## Si_2Ge≡Ge• dangling bond with added F, near the SiO2/relaxed Si0.75Ge0.25(001) interface, 1.4 Å from interface 1 on the Si0.75Ge0.25 side
r²SCAN results
remark: one site in one model; shallow levels aren't counted; a lower structure may be missing
stable charge state across the Si0.75Ge0.25 band gap: 0.00 e